Calculated properties

Formula & Symmetry & Method & Electron Frohlich coupling & Electron polaron binding [meV] & Electron polaron mass [m_e] & Hole Frohlich coupling & Hole polaron binding [meV] & Hole polaron mass [m_e] \\
\hline
K$_{2}$P$_{3}$ & Fmmm & r2SCAN+rVV10 and r2SCAN & 1.63 & 36 & 0.84 & 1.68 & 37 & 0.98 \\